Calculated properties

Pt₆Mg₂B (Fm3̄m, no. 225), Mg-site Ca (CaMg), 1 out of 8
functional: r²SCAN
substitution energy: -0.4 eV

NbMgCa₄O₆ (C2/m, no. 12)
functional: WC
N(E) within ~0.4 eV of E_F: 0.437 states/eV per atom

ReMo₃Se₈ (Imm2, no. 44), Se-site P (PSe) (site 4 of 4), 1 out of 16
functional: rVV10
substitution energy: -0.2 eV

Al₄W (Cm, no. 8), W-site Zr (ZrW) (11-fold site), 1 out of 9
functional: PBEsol
N(E) within ~0.4 eV of E_F: 0.319 states/eV per atom

Al₃Ni₂IrY₃ (P6̄2m, no. 189), (101̄0) face, 6.0-Å-thick slab
functional: r²SCAN
surface energy γ: 1.5 J/m²

AlCu₃Pt (R3m, no. 160)
functional: WC
N(E) within ~0.4 eV of E_F: 0.390 states/eV per atom

MoTiV₂O₈ (Cmm2, no. 35), O-site N (N_O) (site 3 of 4), 1 out of 16
functional: r²SCAN
substitution energy: 3.4 eV

Zn₂CuTa (P4mm, no. 99), (110) face, 7.9-Å-thick slab
functional: vdW-DF-cx
surface energy γ: 2.4 J/m²

Al₂CuMo₄Nb (Pm, no. 6)
functional: vdW-DF3-opt1
N(E) within ~0.4 eV of E_F: 0.628 states/eV per atom

GaCu₃Y₂Ge₄ (P4̄m2, no. 115), neutral Y-on-Ge antisite (YGe) (site 2 of 3), cell size N_atoms = 30
functional: PBEsol
N(E) within ~0.4 eV of E_F: 0.360 states/eV per atom

Ni₂Pt₂TiHf₂As₄ (Pm, no. 6), Ni-site Co (CoNi) (9-fold site), 1 out of 6
functional: r²SCAN
substitution energy: 0.3 eV

YBa₃Sb₃ (C2/c, no. 15), Ba-site Rb (RbBa) (4-fold site), 1 out of 12
functional: PBEsol
substitution energy: 1.6 eV